## LiTl$_{3}$O$_{2}$ [P$\bar{1}$]
DFT (r2SCAN) results
density: 8.85 g/cm³
energy above competing phases: 87 meV/atom
cohesive energy: 3.15 eV/atom

## Ca16Al23SbO52 [I-4]
DFT (r2SCAN) results
density: 2.69 g/cm³
energy above competing phases: 68 meV/atom
cohesive energy: 6.10 eV/atom